First-principles data

Co-Pt-Pd-Ni compound Co3PtPdNi7 [Fmmm] by PET-OMat-S (machine-learned potential) -> cell volume per atom 11.7 Å³ per atom
chromium gallium nitride (Cr2GaN) [R-3m] by PBEsol -> cell volume per atom 10.9 Å³ per atom
rubidium silver ruthenium chloride (RbAgRuCl6) [P312] by MACE-MPA-0 (machine-learned potential) -> cell volume per atom 32.1 Å³ per atom
Cs2SnClBr5 [I4mm] by rev-vdW-DF2 -> cell volume per atom 34.5 Å³ per atom